Calculated properties

Task: estimate the MACE-MPA-0 (machine-learned potential) result for CaRu$_2$Ge$_2$ (I4/mmm).
Answer: ΔE$_f$ -0.52 eV per atom

Task: estimate the DFT-r2SCAN result for NbW$_2$SnSi$_5$ (Cm).
Answer: ΔE$_f$ -0.17 eV per atom